Calculated properties

Crystal	Symmetry	Theory	Result
Au2SnBi	Pm	r2SCAN	400–700 nm absorption cross section per volume of a sphere in water in the small-particle limit 11 μm²/μm³; 700–1350 nm absorption cross section per volume of a sphere in water in the small-particle limit 2.1 μm²/μm³
V3Rh3Pd2	Immm	r2SCAN	V 3d PDOS per atom integrated over occupied states 3.8; centre of gravity of the occupied V 3d states with respect to the Fermi energy -1.99 eV; Rh 4d PDOS per atom integrated over occupied states 8.3; centre of gravity of the occupied Rh 4d states with respect to the Fermi energy -3.09 eV; Pd 4d PDOS per atom integrated over occupied states 9.2; centre of gravity of the occupied Pd 4d states with respect to the Fermi energy -3.49 eV
La2ScMgO	P4/mmm	r2SCAN	400–700 nm absorption cross section per volume of a sphere in water in the small-particle limit 22 μm²/μm³; 700–1350 nm absorption cross section per volume of a sphere in water in the small-particle limit 6.3 μm²/μm³
C9H12ClCuN5O6	P-1, triclinic	r²SCAN+rVV10 shifted to the HSE06 gap	photon energy at which the direct absorption coefficient reaches 1 μm⁻¹ 3.69 eV; calculated offset of the absorption onset above the band gap 0.04 eV; photon energy at which the direct absorption coefficient reaches 10 μm⁻¹ 3.71 eV; α_dir(589 nm) 0.00 per μm; ideal PCE at 0.5 μm absorber thickness (direct transitions only) 0.6 %
Rb2VI5Br	Fmm2	r²SCAN+U+rVV10	N(EF) with SOC 0.62 per eV per atom
MnNiPdGa	F-43m	r2SCAN	ε1 at 633 nm -2.0; imaginary part of the dielectric constant at a wavelength of 633 nm 11
Y6SnSb2Te3	C2/m, monoclinic	r²SCAN+rVV10	46 component of the elastic stiffness tensor in Voigt notation -9.7 GPa
Y6GeSe2S3	C2/m	r2SCAN	plasma frequency 4.16 eV; square root of the mean-square Fermi velocity 6.43 ×10⁵ m/s; electrical resistivity times electron MFP 19.2 ×10⁻¹⁶ Ω m²; smallest principal plasma frequency 4.05 eV; maximum plasma energy ħω_p 4.27 eV; product of resistivity and electron mean free path along the most favourable axis 18.6 ×10⁻¹⁶ Ω m²
Sm3Sb5O12	I-43m	r2SCAN	11 component of the elastic stiffness tensor in Voigt notation 136 GPa; 12 component of the elastic stiffness tensor in Voigt notation 33.2 GPa; 44 component of the elastic stiffness tensor in Voigt notation 40.5 GPa
K2Y2HfSe6	C2/m, monoclinic	r²SCAN+rVV10	⟨q_Bader⟩(K) 0.81 e; ⟨q_Bader⟩(Y) 1.96 e; ⟨q_Bader⟩(Hf) 2.15 e; ⟨q_Bader⟩(Se) -1.28 e
Sr4Ag3Bi8	P-4m2, tetragonal	r²SCAN+rVV10	⟨q_Bader⟩(Sr) 1.35 e; ⟨q_Bader⟩(Ag) -0.36 e; ⟨q_Bader⟩(Bi) -0.54 e
HgV4O10	C2/m	r²SCAN+U	bulk elastic modulus 68 GPa
TlPb2InCl8	P2/m	r2SCAN	r2SCAN-calculated gap in the absence of spin-orbit effects 2.68 eV
LaZnGa4	Cmcm, orthorhombic	r2SCAN	avg. Bader vol. (La) 22.4 Å3; avg. Bader vol. (Zn) 16.1 Å3; avg. Bader vol. (Ga) 19.9 Å3
ReNClF5	P21/m, monoclinic	r²SCAN+rVV10	⟨q_Bader⟩(Re) 3.14 e; ⟨q_Bader⟩(N) -0.76 e; ⟨q_Bader⟩(Cl) 0.59 e; ⟨q_Bader⟩(F) -0.60 e
CaAlC	R-3m, rhombohedral	r²SCAN+rVV10	number of electrons per f.u. not assigned to any atom 0.44